With PBEsol, we obtain for AlHg2KS4 in No. 23 (at a pressure of 1 GPa) a calculated smallest direct gap of 1.724 eV.
As measured, unstrained MgSe (zinc blende, F-43m) has a band gap of 4.05 eV (300 K). With HSE06, we obtain for wurtzite MgSe (+1.5% strain along the [11-20] axis, no transverse cell relaxation) a calculated smallest direct gap of 3.568 eV.
With r2SCAN, we obtain for Mg2SeTe in P4/mmm a calculated smallest direct gap of 1.509 eV.
Calculations on GaIn2ScN4 in No. 12 with HSE06 yield a calculated smallest direct gap of 2.424 eV.
With HSE06+D3(BJ), we obtain for GaInSSe in No. 156 a calculated smallest direct gap of 1.403 eV.
With WC, we obtain for Hf2NaN3 in No. 164 (-0.5% (0001) biaxial strain) a calculated smallest direct gap of 2.576 eV.
With SG4, we obtain for Ag2MgSiTe4 in No. 121 (-3% biaxial strain parallel to (100), zero out-of-plane strain) a calculated smallest direct gap of 0.687 eV.
Calculations on ordered Ga0.4Al0.6As in No. 119 with HSE06 yield a calculated smallest direct gap of 2.085 eV.
Calculations on TiPbF6 in No. 225 (+3% uniaxial strain parallel to [001]) with HISS yield a calculated smallest direct gap of 6.171 eV.
In the lab, unstrained Y2O3 (cubic, Ia-3) shows a band gap of 5.6 eV. Calculations on A-type Y2O3 in P-3m1 (+2.25% uniaxial strain along [1-100]) with PBEsol yield a calculated smallest direct gap of 4.485 eV.
Calculations on Al4P3As in R3m with PBEsol yield a calculated smallest direct gap of 2.119 eV.
With r2SCAN+D3(BJ), we obtain for GaLiSbH in No. 156 a calculated smallest direct gap of 1.833 eV.
Calculations on In3AlAs2Sb2 in Pmm2 with GW (G₀W₀@HSE06) yield a calculated smallest direct gap of 0.649 eV.
With DD-PBE0, we obtain for GaAlS2Se in Cm (+2.4% uniaxial strain along [010], other dimensions held) a calculated smallest direct gap of 3.170 eV.
With DD-RSH-CAM, we obtain for InAlTe3 in P21/m (+3.6% shear strain between [010] and [001]) a calculated smallest direct gap of 1.500 eV.
With LDA, we obtain for Sn3Pb3S4Se2 in No. 156 (+2% uniaxial strain parallel to [0001]) (remark: doubtful: the k-points may have missed a band edge, or a crossing of bands) a calculated smallest direct gap of 0.449 eV.
Calculations on In7PSb6 in I-4m2 with M06-2X yield a calculated smallest direct gap of 2.392 eV.
With rSCAN, we obtain for InAl2NP2 in P3m1 a calculated smallest direct gap of 0.390 eV.
With WC, we obtain for ordered K0.75Rb0.25Cl in No. 65 a calculated smallest direct gap of 5.039 eV.
Calculations on BaSrScNbO6 in Cm (+1% biaxial strain in the (001) plane, other dimensions held) with evGW@r2SCAN yield a calculated smallest direct gap of 5.228 eV.
Calculations on SnPb3O4 in I4mm with PBEsol+D3(BJ) yield a calculated smallest direct gap of 1.739 eV.
Calculations on Hf2BiNaO6 in No. 146 with HSE06 yield a calculated smallest direct gap of 4.626 eV.
With LMBJ, we obtain for HgKF in No. 129 a calculated smallest direct gap of 1.940 eV.
Calculations on CdI2-type NiO2 (-0.8% uniaxial strain parallel to [1-100]) with M06-SX yield a calculated smallest direct gap of 3.356 eV.
Calculations on Zn2Ge2P3Sb in No. 5 with HSE06 yield a calculated smallest direct gap of 1.417 eV.
Calculations on TaScO4 in No. 13 (keeping the ScBiO4 lattice) with HSE06 yield a calculated smallest direct gap of 5.376 eV.
With B1WC, we obtain for cubic CaSiO3 perovskite (+4.5% (110) biaxial strain) a calculated smallest direct gap of 5.317 eV, an energy relative to the unstrained cell of 57.79 meV/atom and a mean in-plane stress, positive in tension of 21.47 GPa.
Calculations on ZnAl2HfO6 in R3 with r2SCAN yield a calculated smallest direct gap of 5.058 eV.
Calculations on Ca2SrBaP2O in No. 107 (+0.5% uniaxial strain parallel to [001]) with LDA yield a calculated smallest direct gap of 0.550 eV.
Calculations on PbO2 in I41/amd with HSE06 (remark: doubtful) yield a calculated smallest direct gap of 1.565 eV.
With rSCAN, we obtain for MgNaSb in No. 129 a calculated smallest direct gap of 1.581 eV.
As measured, unstrained GaAs (F-43m) has a band gap of 1.42 eV (300 K). With HSE06, we obtain for GaAs (+0.75% [110]/[001] shear strain) a calculated smallest direct gap of 1.358 eV, an energy relative to the unstrained cell of 0.247 meV/atom and a shear stress of 0.456 GPa.